With PET-OMat-S (machine-learned potential), we obtain for HgPb2Se8Sn4Zn in No. 12 a shear modulus (Hill average) of 15.33 GPa, a Young's modulus (Hill average) of 41.54 GPa, a highest zone-centre vibration of the computed cell of 147.7 cm⁻¹, a Poisson's ratio (Hill average) of 0.355, a longitudinal speed of sound in a polycrystal of 3.152 km/s and a transverse speed of sound in a polycrystal of 1.494 km/s.

With MACE-MPA-0 (machine-learned potential), we obtain for Fe2NbTi3 in No. 123 a shear modulus (Hill average) of 52.36 GPa, a Young's modulus (Hill average) of 142.2 GPa, an elastic constant C11 of 257.1 GPa, an elastic constant C12 of 121.1 GPa, an elastic constant C13 of 135.5 GPa and an elastic constant C33 of 203.5 GPa.

With MACE-MPA-0 (machine-learned potential), we obtain for CoNiSi2Ti2 in No. 26 a shear modulus (Hill average) of 82.60 GPa, a Young's modulus (Hill average) of 214.0 GPa, a Poisson's ratio (Hill average) of 0.295, a longitudinal speed of sound in a polycrystal of 7.088 km/s, a transverse speed of sound in a polycrystal of 3.819 km/s and an elastic Debye temperature of 537.5 K.

Calculations on CuMg3Sc4 in No. 123 with MACE-MPA-0 (machine-learned potential) yield a shear modulus (Hill average) of 23.94 GPa, a Young's modulus (Hill average) of 62.25 GPa, an elastic constant C11 of 93.65 GPa, an elastic constant C12 of 24.48 GPa, an elastic constant C13 of 47.93 GPa and an elastic constant C33 of 51.59 GPa.

With DFT-HSE06, we obtain for AgAlSTe in No. 9 a shear modulus (Hill average) of 19.71 GPa, a Young's modulus (Hill average) of 52.61 GPa, a Poisson's ratio (Hill average) of 0.335, a longitudinal speed of sound in a polycrystal of 4.085 km/s, a transverse speed of sound in a polycrystal of 2.035 km/s and an elastic Debye temperature of 230.4 K.

With MACE-MPA-0 (machine-learned potential), we obtain for Co4Ir3 in No. 2 a shear modulus (Hill average) of 152.3 GPa, a Young's modulus (Hill average) of 384.4 GPa, a Poisson's ratio (Hill average) of 0.262, a longitudinal speed of sound in a polycrystal of 5.561 km/s, a transverse speed of sound in a polycrystal of 3.157 km/s and an elastic Debye temperature of 448.9 K.

Calculations on NbSnTiV in No. 216 with SevenNet-l3i5 (machine-learned potential) yield a shear modulus (Hill average) of 21.03 GPa, a Young's modulus (Hill average) of 60.05 GPa, an elastic constant C11 of 145.4 GPa, an elastic constant C12 of 135.5 GPa, an elastic constant C44 of 48.89 GPa and a Poisson's ratio (Hill average) of 0.428.

With MACE-MPA-0 (machine-learned potential), we obtain for SrAl2Ge2O8 in P-3 a shear modulus (Hill average) of 34.25 GPa, a Young's modulus (Hill average) of 89.95 GPa, an elastic constant C11 of 145.4 GPa, an elastic constant C12 of 68.93 GPa, an elastic constant C13 of 45.24 GPa and an elastic constant C33 of 120.8 GPa.

With PET-OMat-S+D3(BJ) (machine-learned potential), we obtain for WMoS2Te2 in Pm a shear modulus (Hill average) of 41.69 GPa, a Young's modulus (Hill average) of 103.7 GPa and a Poisson's ratio (Hill average) of 0.244.

Calculations on AlS4SrV in No. 125 with PET-OMat-S (machine-learned potential) yield a shear modulus (Hill average) of 13.14 GPa, a Young's modulus (Hill average) of 34.72 GPa, an elastic constant C11 of 49.46 GPa, an elastic constant C12 of 20.15 GPa, an elastic constant C13 of 17.84 GPa and an elastic constant C33 of 87.86 GPa.

With DFT-PBEsol, we obtain for MnTiF6 in Fm-3m a shear modulus (Hill average) of 29.59 GPa, a Young's modulus (Hill average) of 79.09 GPa, an elastic constant C11 of 177.2 GPa, an elastic constant C12 of 32.30 GPa, an elastic constant C44 of 14.60 GPa and a largest spin moment on one atom of 4.304 μB.

Calculations on Co3In2Ni3 in No. 69 with SevenNet-0 (machine-learned potential) yield a shear modulus (Hill average) of 48.12 GPa, a Young's modulus (Hill average) of 131.1 GPa, a highest zone-centre vibration of the computed cell of 249.1 cm⁻¹, a Poisson's ratio (Hill average) of 0.362, a longitudinal speed of sound in a polycrystal of 4.921 km/s and a transverse speed of sound in a polycrystal of 2.287 km/s.

Calculations on Ag5Au4 in No. 139 with EAM (force field) yield a shear modulus (Hill average) of 32.65 GPa, a Young's modulus (Hill average) of 89.92 GPa, an elastic constant C11 of 173.0 GPa, an elastic constant C12 of 77.67 GPa, an elastic constant C13 of 111.4 GPa and an elastic constant C33 of 150.0 GPa.

With PET-OMat-S (machine-learned potential), we obtain for Bi2La6Zn in No. 189 a shear modulus (Hill average) of 11.58 GPa, a Young's modulus (Hill average) of 31.57 GPa, an elastic constant C11 of 49.74 GPa, an elastic constant C12 of 28.54 GPa, an elastic constant C13 of 35.66 GPa and an elastic constant C33 of 45.20 GPa.

With PET-OMAD-S (machine-learned potential), we obtain for Sc4ZrRu5 in P4/mmm a shear modulus (Hill average) of 55.93 GPa, a Young's modulus (Hill average) of 148.9 GPa, an elastic constant C11 of 259.0 GPa, an elastic constant C12 of 94.29 GPa, an elastic constant C13 of 92.14 GPa and an elastic constant C33 of 252.0 GPa.

Calculations on CsCu2Na2P2Rb in No. 6 with DFT-r2SCAN yield a shear modulus (Hill average) of 10.52 GPa, a Young's modulus (Hill average) of 27.04 GPa, an energy of mixing from CsNaCuP and RbNaCuP in the P21/m structure of 5.013 meV/atom, a Poisson's ratio (Hill average) of 0.285, a longitudinal speed of sound in a polycrystal of 3.193 km/s and a transverse speed of sound in a polycrystal of 1.752 km/s.

Calculations on Cr3Si-type SiTa3 with PET-OMat-S (machine-learned potential) yield a shear modulus (Hill average) of 80.14 GPa, a Young's modulus (Hill average) of 211.4 GPa, an elastic constant C11 of 312.0 GPa, an elastic constant C12 of 136.4 GPa, an elastic constant C44 of 75.39 GPa and a Poisson's ratio (Hill average) of 0.319.

With PET-OMat-S (machine-learned potential), we obtain for CuFe4Ni3 in No. 65 a shear modulus (Hill average) of 78.66 GPa, a Young's modulus (Hill average) of 204.6 GPa, a highest zone-centre vibration of the computed cell of 279.8 cm⁻¹, an energy of mixing from Ni3Cu5 and Ni3Fe5 in the Cmmm structure of -12.37 meV/atom, a Poisson's ratio (Hill average) of 0.300 and a longitudinal speed of sound in a polycrystal of 5.704 km/s.

Calculations on BaIrIn2 in R3m with PET-MAD-S 1.6 (machine-learned potential) yield a shear modulus (Hill average) of 21.44 GPa, a Young's modulus (Hill average) of 56.66 GPa, an elastic constant C11 of 110.6 GPa, an elastic constant C12 of 68.72 GPa, an elastic constant C13 of 31.30 GPa and an elastic constant C33 of 51.50 GPa.

Calculations on Ba2Ge2As3P in C2 with MACE-MPA-0 (machine-learned potential) yield a shear modulus (Hill average) of 14.14 GPa, a Young's modulus (Hill average) of 38.17 GPa, a highest zone-centre vibration of the computed cell of 327.4 cm⁻¹, an energy of mixing from BaGeP2 and BaGeAs2 in the I-42d structure of 6.828 meV/atom, a Poisson's ratio (Hill average) of 0.350 and a longitudinal speed of sound in a polycrystal of 3.519 km/s.

Calculations on CsKLi2Cd2O4 in Cm with DFT-PBEsol yield a shear modulus (Hill average) of 15.97 GPa, a Young's modulus (Hill average) of 43.24 GPa, a highest zone-centre vibration of the computed cell of 498.1 cm⁻¹, an energy of mixing from CsLiCdO2 and KLiCdO2 in the C2/m structure of 9.522 meV/atom, a Poisson's ratio (Hill average) of 0.354 and a longitudinal speed of sound in a polycrystal of 3.806 km/s.

Calculations on GeHg2P4Si in No. 82 with DFT-HSE06 yield a shear modulus (Hill average) of 45.14 GPa, a Young's modulus (Hill average) of 113.7 GPa, an elastic constant C11 of 121.3 GPa, an elastic constant C12 of 56.17 GPa, an elastic constant C13 of 59.94 GPa and an elastic constant C33 of 113.5 GPa.

With PET-OMAD-S (machine-learned potential), we obtain for K2PtSeTe in No. 12 a shear modulus (Hill average) of 12.15 GPa, a Young's modulus (Hill average) of 31.45 GPa, a highest zone-centre vibration of the computed cell of 204.0 cm⁻¹, an energy of mixing from K2PtTe2 and K2PtSe2 in the Immm structure of 12.89 meV/atom, a Poisson's ratio (Hill average) of 0.295 and a longitudinal speed of sound in a polycrystal of 2.765 km/s.

Calculations on Ca3IrO6 in No. 148 with MACE-MPA-0 (machine-learned potential) yield a shear modulus (Hill average) of 37.02 GPa, a Young's modulus (Hill average) of 98.21 GPa, an elastic constant C11 of 153.2 GPa, an elastic constant C12 of 64.44 GPa, an elastic constant C13 of 71.14 GPa and an elastic constant C33 of 129.7 GPa.

With EAM (force field), we obtain for Pd16AgAu in C2/m a shear modulus (Hill average) of 45.57 GPa, a Young's modulus (Hill average) of 126.4 GPa, a highest zone-centre vibration of the computed cell of 208.6 cm⁻¹, an energy of mixing from Pd8Au and Pd8Ag in the I4/mmm structure of -0.745 meV/atom, a Poisson's ratio (Hill average) of 0.387 and a longitudinal speed of sound in a polycrystal of 4.460 km/s.

Calculations on Mg2OS4Zn3 in No. 5 with DFT-HSE06 yield a shear modulus (Hill average) of 30.63 GPa, a Young's modulus (Hill average) of 81.21 GPa, an energy of mixing from Mg2Zn3O5 and Mg2Zn3S5 in the C2 structure of 24.27 meV/atom, a Poisson's ratio (Hill average) of 0.326, a longitudinal speed of sound in a polycrystal of 5.859 km/s and a transverse speed of sound in a polycrystal of 2.980 km/s.

With CHGNet 0.3.0 (machine-learned potential), we obtain for CoCu3O8Pd4 in No. 166 a shear modulus (Hill average) of 25.50 GPa, a Young's modulus (Hill average) of 72.27 GPa, an elastic constant C11 of 153.1 GPa, an elastic constant C12 of 112.5 GPa, an elastic constant C13 of 129.1 GPa and an elastic constant C33 of 370.3 GPa.

Calculations on Co2Ni3Pd2 in No. 44 with SevenNet-0 (machine-learned potential) yield a shear modulus (Hill average) of 56.61 GPa, a Young's modulus (Hill average) of 154.8 GPa, a Poisson's ratio (Hill average) of 0.367, a longitudinal speed of sound in a polycrystal of 5.256 km/s, a transverse speed of sound in a polycrystal of 2.409 km/s and an elastic Debye temperature of 349.9 K.

With PET-MAD-S 1.6 (machine-learned potential), we obtain for AuGa2La3 in No. 123 a shear modulus (Hill average) of 12.17 GPa, a Young's modulus (Hill average) of 33.98 GPa, an elastic constant C11 of 61.17 GPa, an elastic constant C12 of 46.63 GPa, an elastic constant C13 of 52.40 GPa and an elastic constant C33 of 68.23 GPa.

With MACE-MPA-0 (machine-learned potential), we obtain for Al2Ga2PSb3 in No. 38 a shear modulus (Hill average) of 27.35 GPa, a Young's modulus (Hill average) of 70.18 GPa, a highest zone-centre vibration of the computed cell of 374.7 cm⁻¹, a Poisson's ratio (Hill average) of 0.283, a Vickers hardness (empirical estimate) of 4.130 GPa and a longitudinal speed of sound in a polycrystal of 4.493 km/s.

With PET-OMat-S (machine-learned potential), we obtain for Y5Sc3C2N2S4 in Cm a shear modulus (Hill average) of 78.74 GPa, a Young's modulus (Hill average) of 192.0 GPa, a highest zone-centre vibration of the computed cell of 506.6 cm⁻¹, an energy of mixing from Y4CNS2 and Sc4CNS2 in the P2/m structure of 29.15 meV/atom, a Poisson's ratio (Hill average) of 0.219 and a longitudinal speed of sound in a polycrystal of 6.889 km/s.

With PET-OMAD-S (machine-learned potential), we obtain for Al4InLiS4Se4 in No. 111 a shear modulus (Hill average) of 17.49 GPa, a Young's modulus (Hill average) of 44.89 GPa, an elastic constant C11 of 60.28 GPa, an elastic constant C12 of 48.19 GPa, an elastic constant C13 of 19.42 GPa and an elastic constant C33 of 38.83 GPa.